As<sub>2</sub>Cd<sub>2</sub>Sr (space group No. 164); r²SCAN+rVV10; single-axis rms displacement u<sub>rms</sub> (Sr, 298 K) 0.100 Å; single-axis rms displacement u<sub>rms</sub> (Cd, 298 K) 0.110 Å; single-axis rms displacement u<sub>rms</sub> (As, 298 K) 0.095 Å
double perovskite MgO<sub>6</sub>Pb<sub>2</sub>Te (space group No. 225); r²SCAN (remark: has imaginary modes); min. phonon freq. (imag. as negative) -104 cm⁻¹; high-frequency edge of the phonon DOS 769 cm⁻¹